amorphous HfO2 with 6.7 F per nm², intact adsorbed BCl3, coverage 0.84 per nm² by r2SCAN on r2SCAN+rVV10 geometries (remark: one small patch, and a learned potential made the glass; the surface is metastable, as it has a lower form) => vacuum level with the adsorbate relative to that of the adsorbate-free surface 0.44 eV